Computed values

Q: What does optPBE-vdW give for Sb at the Al position (SbAl) (site 1 of 3) in h-TiAl2 (1 out of 24) (remark: doubtful: it includes the strain energy of another functional's geometry)?
A: The substitution energy is 1.18 eV.

Task: estimate the DFT (PBEsol) result for Co at the Fe position (CoFe) in FeRh4 (space group #139) (1 out of 5) (remark: not the ground state).
Answer: substitution energy 0.08 eV

Task: estimate the r2SCAN+rVV10 result for Br at the S position (BrS) (site 2 of 4) in Y5S7 (space group #12) (1 out of 21).
Answer: substitution energy 1.07 eV

Task: estimate the HSE06 hybrid DFT result for Bi substituting for Se (next to 1 Pt and 2 Sn) in Sn2PtSe6 (space group C2/m) (1 in 18) (remark: doubtful: it includes the strain energy of another functional's geometry).
Answer: substitution energy 1.64 eV

Q: What does DFT (PBEsol) give for P at the N position (PN) (5-fold site) in CsLi2H6N3 (space group #63) (1 out of 12)?
A: The substitution energy is 0.97 eV.

Task: estimate the HSE06 hybrid DFT result for O at the N position (ON) (site 5 of 5) in HfZr3NbN5 (space group #8) (1 out of 15).
Answer: substitution energy -1.44 eV

Task: estimate the N12 result for Br substituting for O in zircon-type LuVO4 (space group I41/amd) (1 in 24) (remark: doubtful: it includes the strain energy of another functional's geometry).
Answer: substitution energy 4.72 eV

Task: estimate the DFT-LDA result for La at the Sr position (LaSr) in SrAg2S2 (space group #70) (1 out of 6) (remark: doubtful: it includes the strain energy of another functional's geometry).
Answer: substitution energy 0.05 eV

Q: What does MACE-MPA-0 (machine-learned potential) give for Zn at the Sn position (ZnSn) in rocksalt SnSe (1 out of 16)?
A: The substitution energy is 0.19 eV.

Task: estimate the r2SCAN+SOC result for Sn substituting for Bi in Y2BiO2 (space group I4/mmm) (1 in 5) (remark: doubtful: it includes the strain energy of another functional's geometry).
Answer: substitution energy 0.58 eV

Q: What does rev-vdW-DF2 give for Sc at the Hf position (ScHf) (next to 3 Se and 3 Te) in ordered Hf0.75Ti0.25SeTe (space group #156) (1 out of 9) (remark: doubtful: it includes the strain energy of another functional's geometry)?
A: The substitution energy is -0.49 eV.

Task: estimate the r2SCAN+SOC result for Br substituting for S in CuAu-ordered CuInS2 (space group P-4m2) (1 in 16) (remark: doubtful: it includes the strain energy of another functional's geometry).
Answer: substitution energy 1.27 eV

Q: What does r2SCAN meta-GGA give for Al at the Sn position (AlSn) (site 2 of 2) in SnF3 (space group #225) (1 out of 8) (remark: doubtful: it includes the strain energy of another functional's geometry)?
A: The substitution energy is -3.38 eV.

Task: estimate the r2SCAN+rVV10 result for Co at the Fe position (Co_Fe) in V2MoFe (space group #123) (1 out of 8) (remark: doubtful: the cells may be in different spin or electronic states, so their differences needn't come from the stated change).
Answer: substitution energy -1.90 eV

Task: estimate the SevenNet-0 (machine-learned potential) result for Er at the Al position (ErAl) (site 1 of 2) in ordered In0.375Ga0.375Al0.25As (space group #8) (1 out of 6).
Answer: substitution energy -0.79 eV

Q: What does HSE06 hybrid DFT give for Sn at the Ga position (SnGa) (site 1 of 2) in ordered In0.375Ga0.25Al0.375As (space group #8) (1 out of 6) (remark: doubtful)?
A: The substitution energy is 1.54 eV.

Q: What does HSE06+D3(BJ) give for Te at the Bi position (TeBi) (site 1 of 2) in BiS2 (space group #12) (1 out of 12) (remark: doubtful: it includes the strain energy of another functional's geometry)?
A: The substitution energy is 2.20 eV.

Q: What does r2SCAN meta-GGA give for Nb at the W position (NbW) in HfWTi2O8 (space group #115) (1 out of 4) (remark: doubtful)?
A: The substitution energy is -3.04 eV.

Q: What does DFT-LDA give for Zr at the Al position (ZrAl) in BaAl2O4 (space group #182) (1 out of 12) (remark: doubtful: it includes the strain energy of another functional's geometry)?
A: The substitution energy is 1.84 eV.

Q: What does r2SCAN+SOC give for Pb at the In position (PbIn) in chalcopyrite CuInTe2 (1 out of 8) (remark: doubtful: it includes the strain energy of another functional's geometry)?
A: The substitution energy is 0.95 eV.

Task: estimate the WC result for Ta at the Sc position (TaSc) (site 2 of 2) in MgSc4In3 (space group #51) (1 out of 16) (remark: doubtful: it includes the strain energy of another functional's geometry).
Answer: substitution energy 1.75 eV

Q: What does DFT (PBEsol) give for Ga at the Ti position (GaTi) in A15 Ti3Pt (1 out of 24)?
A: The substitution energy is -0.11 eV.

Q: What does DFT (PBEsol) give for Cr at the Sc position (CrSc) in B1 ScS (1 out of 16) (remark: doubtful: two programs disagree under PBEsol)?
A: The substitution energy is 3.25 eV.

Task: estimate the r2SCAN meta-GGA result for As substituting for Ni in NiB (space group Cmcm) (1 in 12).
Answer: substitution energy 5.17 eV